DFT results

Task: estimate the HSE06 on r²SCAN geometries result for an O atom (bonded to 2 In, 1 Ga and 1 Zn; to 1 In, 1 Ga and 1 Zn without the defect; 3.53 Å from the defect) at interstitial H (charge -1; as a hydroxyl; nearest metals Zn at 2.4 Å, Ga at 2.6 Å, In at 2.7 Å, In at 2.8 Å and Ga at 3.0 Å) in amorphous In-Ga-Zn oxide (In:Ga:Zn = 2:3:1) (remark: such values missed their lab check; a learned potential made the glass; it may ionize in a larger cell; metals trap two of the electrons, and in HSE06 such forms are almost never as stable as charge +1; the sign means little, as η is near 1).
Answer: oxygen-17 quadrupolar coupling C_Q 2.07 MHz

Task: estimate the rev-vdW-DF2//r²SCAN+rVV10 result for the removal of one surface atom as RuF2(g) on F/O/Ru(0001) coadsorption system (15.9 F/nm² added to 1/4 ML of hcp-site O in a 2×2 pattern) (periodic surface cell, 1.01 nm² in area) (remark: not checked against measurements; a rebuilt layer, which a real surface needn't reach; an upper bound).
Answer: E_rem, lowest value among the sites found, any ligands sourced from the surface 4.04 eV

Task: estimate the PBEsol on HSE06 geometries result for an O vacancy with added 2 F (charge 0; 1.8 Å into the amorphous Al2O3 from the interface; nearest its centre are F at 1.1 Å, F at 1.6 Å and Al at 2.0 Å) in a stack of amorphous Al2O3 on an amorphous SiO2 substrate (remark: atoms' shifts narrowly missed their lab check; one small model of the interface; includes a wider rearrangement of the stack).
Answer: initial-state ΔBE(O 1s) due to the defect (single atom, lower ΔBE of 2 site types 3.7 Å from defect center) 0.12 eV, defect-induced initial-state O 1s binding-energy shift for one atom 3.7 Å from the defect center (higher-valued of 2 site types at that distance) 0.32 eV, change in initial-state O 1s binding energy caused by the defect at one atom 3.9 Å from its centre -0.22 eV, change in initial-state Al 2p binding energy caused by the defect at one atom 4.0 Å from its centre 0.14 eV, change in initial-state O 1s binding energy caused by the defect at one atom 4.3 Å from its centre 0.10 eV and change in initial-state O 1s binding energy caused by the defect at one atom 4.5 Å from its centre 0.23 eV

Task: estimate the r2SCAN meta-GGA result for P-site-doped BP (F-43m) with 6.7×10²⁰ Te atoms per cm³ (1.56% of that sublattice) (neutral dopants on a regular lattice, r2SCAN cell of the dopant-free crystal, SOC off) (remark: the same calculation in HSE06 missed its lab check).
Answer: theoretical bandgap shift upon doping, measured between the host-like band edges -0.034 eV

Q: What does r²SCAN on HSE06 geometries give for a substitutional Mg impurity at the Si site complexed with a substitutional B impurity at the Si site in 4H-SiC [#186] (4H polytype, charge -1, spin 1, on the quasi-cubic site of Si and the quasi-cubic site of Si, about C1 symmetry, nucleus: Mg with 4 C at 2.08 to 2.16 Å, part of the defect, 2.16 Å from the atom with the most spin) (remark: the ground state is unsure)?
A: The C_Q(²⁵Mg) is -12.0 MHz and the atomic spin population (Voronoi partitioning) is 0.107 electrons.

Task: estimate the harmonic transition-state theory on r²SCAN+rVV10//rev-vdW-DF2 result for decomposition of Ti(C6H6)2* to Ti(C6H6)* + C6H6* on C54-structured TiSi2(111) with Si termination and a precoverage of 7.7 CH3/nm² (slab area 1.82 × 10⁻¹⁴ cm² per cell) (remark: the same calculation in rev-vdW-DF2 missed its lab check on clean surfaces' barriers; the surface itself rearranges; may be too fast, as any rise to the separated fragments isn't counted).
Answer: log₁₀ of the forward rate constant k_f (s⁻¹) at 200 °C -5.5, log₁₀ of the forward rate constant k_f (s⁻¹) at 300 °C -2.3, log₁₀ of the forward rate constant k_f (s⁻¹) at 400 °C -0.1 and base-10 logarithm of the reaction probability per incident gas molecule at 300 °C, if not blocked by the layer -14.2

Task: estimate the r²SCAN+rVV10 result for a 4-atom Fe cluster on Mo(110) (lowest form found, unreacted with the surface) (remark: this method missed its lab check).
Answer: energy gain per atom on clustering of isolated adatoms (positive if clustering is favorable) 0.29 eV, energy to remove one atom from the cluster as an isolated adatom 0.44 eV, E_form per atom (vs. bulk metal) 0.37 eV, per-atom atomisation energy of the adsorbed cluster into gas-phase atoms, leaving the clean slab 4.52 eV and ΔE of fission into supported clusters of size 2 and 2 0.61 eV

Q: What does DFT (PBEsol) give for the band of the bend of OH bonded to Si (the highest in wavenumber of 3 such; one mode per cell) at the reacting site after the step Si-O-H* + HfCl4 → Si-O-HfCl3* + HCl (earlier: SiCl4 binds at O-H and loses Cl as HCl, then H2O replaces the grafted group's Cl with OH, releasing HCl (three times)) on α-cristobalite SiO2(101) slab bearing 4.9 single silanols (≡Si-OH) per square nanometer of surface (computational cell 1.6 nm² in area) (remark: such values missed their lab check in r2SCAN+rVV10; the product may have lower forms)?
A: The ν̃_harm is 1234 cm⁻¹.